Simulation summary

ScFeB2O6 (space group R-3) by DFT (PBEsol) (remark: not the ground state) -> magnetic moment per atom 0.50 μ_B/atom
VPdSb (space group F-43m), under an applied pressure of 2.5 GPa by MS-PBEl -> magnetic moment per atom 0.68 μ_B/atom
TiMnAl2 (space group P4/mmm) by optB88-vdW -> magnetic moment per atom 0.59 μ_B/atom
Fe3GaZn2 (space group P6/mmm) by HSE12 (remark: not the ground state) -> magnetic moment per atom 0.00 μ_B/atom